compound, space group, case, method, mean nearest-neighbor separation [Å], distance between the top and bottom atomic planes of the slab [Å], shortest interatomic distance [Å]
Al4Mo, "I4/m, tetragonal", "(1 0 0)-oriented surface, 6.5 Å thin film", r²SCAN, 2.676, 5.991, 2.622
IrPTe, "Pmn21, orthorhombic", "(0 1 0)-oriented surface, 19.6 Å thin film", r²SCAN, 2.429, 19.36, 2.290
V2Se3, P21/m, "(010) surface, 6.5 Å film", GGA-PBEsol, 2.341, 5.599, 2.266
Pd8As2P, "C2/m, monoclinic", "(1 0 0)-oriented surface, 20.2 Å thin film", r²SCAN, 2.428, 19.14, 2.243